crystal & system & theory & remark & Zr 3d5/2 binding energy (referenced to the vacuum level of the adsorbate-free surface, calibrated to one measured line) [eV] \\
\hline
pristine monoclinic ZrO$_{2}$($\bar{1}$11) & surface Zr atom (bonded to 6 O, and to Co of the adsorbate; 1.1 Å below the adsorbate-free surface's top heavy atom) beside intact adsorbed CoCp(CO)2, coverage 0.75 per nm² & r2SCAN ΔSCF on r2SCAN+rVV10 geometries & its lab check passed, but had no case like this; its calibration, in a metal, may not carry over; less sure, as electrons probably drifted into a level that the hole pulls down; less sure for a transition metal in a compound & 186.69 \\